Calculated properties

formula & symmetry & method & result \\
\hline
CaC4O4 & I41/amd & r²SCAN & electron effective mass 2.07 mₑ \\
V2Co4PtGeSi4 & I4mm & MACE-MPA-0 (machine-learned potential) & elastic constant C44 96.60 GPa; VRH Poisson's ratio 0.350; longitudinal sound speed in the polycrystalline material 6.091 km/s; S-wave velocity of the polycrystalline material 2.926 km/s; θD from the mean sound velocity 430.3 K \\